Simulation summary

compound  symmetry  system  functional  result
TcO2  P42/mnm  (111) surface  r2SCAN  surface energy σ 1.88 J m⁻²
NdFeTe3 (neodymium iron telluride)  P4/nmm  -  HSE06+D3  heat of formation -1.02 eV/atom
Cs23Ba3GdNi4F48  P1  -  r2SCAN+U  volumetric mass density 4.45 g/cm³; energy relative to competing phases 48 meV atom⁻¹
NiGaTe2 (nickel gallium telluride)  P-3m1  -  r2SCAN+rVV10  heat of formation -0.32 eV/atom
FeIn2O4(OH)  P3m1  -  r2SCAN+rVV10  net magnetization μ₀M with unconstrained spin directions 0.00 T; net magnetic moment per magnetic atom with unconstrained spin directions 0.00 μ_B
LaMnHfO5 (lanthanum manganese hafnium oxide)  Pbam  -  r2SCAN+U  calculated band gap 2.10 eV
Sr2Mg3S5 (strontium magnesium sulfide)  Cmc21  -  r2SCAN  volumetric mass density 2.78 g/cm³; energy relative to competing phases 36 meV atom⁻¹; energy of cohesion 4.31 eV/atom
Fe2SnGe (iron tin germanide)  P21212  -  r2SCAN  heat of formation 0.07 eV/atom
intermetallic Ni4Pd4Ag  I4/mmm  double counting: fixed, bands: r2scan, kelvin: 600  r2SCAN+DMFT at 600 K with a fixed double counting, paramagnetic  gap in the paramagnetic DMFT spectral function 0.0 eV; maximum persistent local moment μ_loc (one Cartesian component, paramagnetic DMFT) 0.50 μ_B; highest DMFT-calculated instantaneous local moment along the quantization axis 1.04 μ_B
BiFe2SbO6  Cm  -  r2SCAN+U  atomic volume 13.5 Å3/atom
NaV3O6  P-6  -  r2SCAN  atomic volume 10.3 Å3/atom
intermetallic Y2TiAl  P1  -  r2SCAN  volumetric mass density 4.31 g/cm³; energy relative to competing phases 41 meV atom⁻¹; energy of cohesion 4.35 eV/atom; total density of states (TDOS) at EF 0.83 per eV per atom